DFT results

W2Zr2N3 in No. 12 (uniaxial strain ε = -1.6% along [100]) was studied in PET-OMat-S (machine-learned potential), where its volume equals 12 Å³ per atom.
Within hybrid DFT (HSE06), Pd3V4Ti2 in No. 42 is found to have a density of states within about 0.2 eV of the Fermi level of 0.690 states/eV per atom.
monoclinic NbAlO4 was studied in DFT (r2SCAN), where its calculated band gap equals 4.0 eV.
Si2CGe in No. 35 (uniaxial strain ε = +2% along [001]) was studied in MACE-MPA-0 (machine-learned potential), where its energy relative to the unstrained cell equals 0.913 meV/atom and its uniaxial stress, positive in tension equals 0.978 GPa.
Within MACE-MPA-0 (machine-learned potential), In3GaN2Sb2 in No. 6 (uniaxial strain ε = +1.2% along [001]) (remark: doubtful: it relaxed to a cell whose proportions differ from the given one's by over 8%) is found to have an energy relative to the unstrained cell of 0.442 meV/atom and a uniaxial stress, positive in tension of 0.481 GPa.
Within DFT-LDA, Cd2SrBr6 in No. 12 is found to have an electron effective mass of 0.31 electron masses.
Within PET-OMat-S (machine-learned potential), TaW2SiMo2 in I4/mmm is found to have a lowest optical phonon at the zone centre (negative if imaginary) of 53.24 cm⁻¹.
Within DFT (PBEsol), Nb5TiSi3 in No. 146 is found to have a formation energy of -0.1 eV per atom.
Within PET-OMat-S (machine-learned potential), AuPd2Pt in No. 123 is found to have a shear modulus (Hill average) of 38.82 GPa, a Young's modulus (Hill average) of 108.3 GPa, an elastic constant C11 of 243.8 GPa, an elastic constant C12 of 118.5 GPa, an elastic constant C13 of 158.1 GPa and an elastic constant C33 of 197.3 GPa.
Within SevenNet-0 (machine-learned potential), W7Nb in No. 123 (uniaxial strain ε = +2.4% along [110]) is found to have an energy relative to the unstrained cell of 3.615 meV/atom and a uniaxial stress, positive in tension of 2.953 GPa.
Within PBEsol+SOC, Co3Cr in No. 47 is found to have a magnetic moment of 0.5 μB per atom.
Mn3Fe3Co2Ni2 in P4mm was studied in DFT (PBEsol) (remark: doubtful), where its volume equals 10 Å³ per atom.